DFT results

host In-O bond close to the interface of an amorphous Al2O3 film on amorphous InGaZnO4, 3.3 Å into the amorphous InGaZnO4 from interface 2, total charge 0, reaction: In-O + NH3 → In-NH2 + H-O
functional: r²SCAN+rVV10
remark: one path at one site in one model; not checked against measurements
energy change from the isolated neutral site and gaseous NH3 to the initial state: -0.20 eV
E_TS − E(site⁰) − E(NH3, gas): 0.77 eV
E_FS − E(site⁰) − E(NH3, gas): 0.28 eV